{"formula": "amorphous InGaZnO4", "case": "O atom (bonded to 1 In and 3 Ga; 2.99 Å from the defect) at an O vacancy (charge +2; the missing O was bonded to 1 In, 2 Ga and 1 Zn; nearest metals Ga at 2.2 Å, Ga at 2.2 Å, In at 2.3 Å, Zn at 2.7 Å and In at 3.3 Å)", "xc": "DFT-r2SCAN", "remark": "such values missed their lab check; a learned potential made the glass", "quadrupole coupling C_Q of ¹⁷O [MHz]": 2.99, "field-gradient asymmetry η": 0.17}
{"formula": "Sn at the (10-11)[1-210] symmetric tilt grain boundary in hcp Ru", "case": "taking the place of ruthenium atoms, 7.6 solute atoms per square nanometre", "xc": "r2SCAN + Landauer transport", "remark": "this method missed its lab check on pure metals' clean boundaries; may not be converged", "specific resistance added to the clean boundary's [fΩ m²]": 0.983, "specific resistance [fΩ m²]": 1.27, "mean electron reflection probability [%]": 67.3, "Landauer conductance per area [×10¹⁵ S/m²]": 0.5310}
{"formula": "amorphous SiO2 with 4.1 OH per nm²", "case": "reaction OH* + OctPO3H2 → C8H18O3P* + H2O (OctPO3H2 = octylphosphonic acid), 2.90 nm² cell", "xc": "ωB97M-V//r2SCAN+rVV10", "remark": "not checked against measurements; one patch of a glass that a learned potential made; the slab has a lower form", "reaction energy (from the separated reactants to the adsorbed products) [eV]": -1.50, "reaction energy (from the separated reactants to the separated products) [eV]": -1.23, "desorption energy of the gaseous product [eV]": 0.27}
{"formula": "cubic silicon", "sg": "Fd-3m", "case": "Te substituting for Si at the Lomer dislocation, Burgers vector 1/2⟨110⟩, line along ⟨110⟩, glide plane (001), core structure: 5/7 ring, one defect per 15.4 Å of line", "xc": "DFT-r2SCAN", "remark": "the crystal between the cell's cores is strongly sheared", "distance from Te to its nearest atom (in the bulk, charge +2) [Å]": 2.63, "Löwdin charge of Te (in the bulk, charge +2) [e]": 0.43}
{"formula": "a-Al2O3 with F coverage of 7.2 nm⁻²", "case": "C atom (bonded to O and Co; C-O 1.15 Å, C-Co 1.73 Å) of intact adsorbed CoCp(CO)2, surface coverage 0.90 nm⁻²", "xc": "PBEsol ΔSCF on r2SCAN+rVV10 geometries", "remark": "not checked against measurements; one small patch, and a learned potential made the glass; the surface is metastable, as it has a lower form; a bond of the surface opens", "core-level C 1s binding-energy shift (relative to C bonded to O and Co in gaseous CoCp(CO)2) [eV]": 0.60}
{"formula": "Mo(CO)6 adsorbed on the Mo(110) surface precovered with 11.4 × 10^14 H atoms/cm²", "case": "cell cross-section 1.75 nm^2", "xc": "optB88-vdW//rev-vdW-DF2", "remark": "the same calculation in rev-vdW-DF2 missed its lab check on clean surfaces", "adsorption energy (negative if bound) [eV]": -3.48, "change in adsorption energy from the clean surface (positive if weaker) [eV]": 0.92}
{"formula": "non-crystalline In-Zn oxide of metal composition In:Zn = 1:3", "case": "Zn atom (neighbours O at 1.97, 2.01, 2.02 and 2.03 Å; H at 1.74 Å; nearest metal Zn at 2.86 Å; 1.74 Å from the defect) at interstitial H (charge 0; as H on metal; nearest metals Zn at 1.7 Å, Zn at 1.8 Å, Zn at 2.5 Å, Zn at 2.8 Å and Zn at 2.8 Å)", "xc": "DFT-r2SCAN", "remark": "a learned potential made the glass; the structure isn't a minimum in HSE06; the isotropic part lacks core polarization; this form is never the stable one in HSE06", "isotropic ⁶⁷Zn hyperfine coupling [MHz]": -47.4, "principal ⁶⁷Zn hyperfine value (smallest in size) [MHz]": -32.0, "principal ⁶⁷Zn hyperfine value (middle in size) [MHz]": -47.4, "principal ⁶⁷Zn hyperfine value (largest in size) [MHz]": -62.9}
{"formula": "aminated monoclinic HfO2(001), with 3.8 bridging NH2 and 3.8 bridging OH per nm²", "case": "surface Hf atom (bonded to 5 O and N, and to N of the adsorbate; 1.1 Å below the adsorbate-free surface's top heavy atom) beside the adsorbed product of the step N-H* + Hf(NMe2)4 → N-Hf(NMe2)3* + HNMe2, coverage 0.95 per nm²", "xc": "r2SCAN ΔSCF on r2SCAN+rVV10 geometries", "remark": "its lab check passed, but had no case like this; the surface is metastable, as it has a lower form; the product may have lower forms; less sure for a transition metal in a compound", "core-level Hf 4f7/2 binding-energy shift (relative to the substrate's own line) [eV]": -0.23, "initial-state part of the Hf 4f7/2 shift (relative to the substrate's own line) [eV]": -0.26, "final-state (screening) part of the Hf 4f7/2 shift (relative to the substrate's own line) [eV]": 0.03}